Computed values

Q: What does PBEsol give for Nb substituting for Hf in HfZrN2 in P-6m2 (1 in 9)?
A: The density of states within about 0.4 eV of the Fermi level is 0.263 states/eV per atom.

Task: estimate the PBE0 result for Hg2SrZnO4 in P2/m (remark: doubtful: it includes the strain energy of another functional's geometry).
Answer: energy of mixing from HgZnO2 and HgSrO2 in the R-3m structure 74.86 meV/atom

Q: What does PBEsol give for Ga2SiS in I-42d?
A: The shear modulus (Hill average) is 35.58 GPa, the Young's modulus (Hill average) is 91.07 GPa, the elastic constant C11 is 99.04 GPa, the elastic constant C12 is 56.57 GPa, the elastic constant C13 is 51.36 GPa and the elastic constant C33 is 103.7 GPa.

Task: estimate the mTASK result for a Ga_Al (q = 0) center in a sheet of GaAlS3 (20-atom cell).
Answer: electron affinity 3.63 eV

Task: estimate the optB88-vdW result for NbMoWPt2Si6 in Cm (remark: doubtful: it includes the strain energy of another functional's geometry).
Answer: energy of formation -0.21 eV/atom

Task: estimate the PBEsol result for Cd2HgS2Te in Imm2.
Answer: energy of formation -0.42 eV/atom

Task: estimate the r²SCAN+SOC result for Ba2La2SbAs in Cmcm.
Answer: energy of formation -1.09 eV/atom

Q: What does r2SCAN give for SrSiV2O8 in P-3 (remark: doubtful)?
A: The hole mass (harmonic mean over directions) is 1.844 m_e.

Task: estimate the PET-OMAD-S (machine-learned potential) result for a Va_N (q = 0) center (next to 6 Nb) in ZrNb3N4 in P-6m2 (32-atom cell, from the pure elements).
Answer: defect formation energy 2.41 eV

Q: What does PBEsol give for the (010) face of Zr3NbN3 in Cmcm (9.0 Å film)?
A: The density of states within about 0.2 eV of the Fermi level is 0.567 states/eV per atom.

In experiments on undoped Zn2TiO4 (cubic inverse spinel, Fd-3m), the optical gap is 3.56 eV (direct Tauc plot, phase assigned within multiphase powder, diffuse reflectance Tauc plot).
Q: What does HSE06 give for Sn substituting for Zn (6-fold site) in Zn2TiO4 in P4322 (1 in 8) (remark: doubtful: a hybrid seldom loses a moment, so this one has probably kept a false state from its start)?
A: The calculated widest gap near the Fermi level is 2.424 eV, the calculated gap between filled and empty levels is 0.926 eV, the net spin moment of the cell is 0.000 μB and the largest spin moment on one atom is 0.874 μB.

Q: What does HSE06 give for Co2Al2Ge in P-3m1?
A: The density of states within about 0.4 eV of the Fermi level is 0.448 states/eV per atom.

Task: estimate the r2SCAN result for a Rb_Cs center in CsKPt2O4 in Pm (1 in 4).
Answer: lattice constant a 4.958 Å, lattice constant b 6.060 Å, lattice constant c 6.414 Å, mean distance from the doped site to its 9 nearest neighbours 3.056 Å and change in volume per atom -2.270 %

Task: estimate the LDA result for BaZnAlSi2 in I-4m2.
Answer: density of states within about 0.2 eV of the Fermi level 0.411 states/eV per atom

Q: What does PET-OMat-S (machine-learned potential) give for Hf3Zr3RuS in P1?
A: The energy of formation is -0.42 eV/atom.

Task: estimate the HSE06 result for Rh8Co in I4/mmm (remark: not the ground state; doubtful: it includes the strain energy of another functional's geometry).
Answer: energy of formation -0.03 eV/atom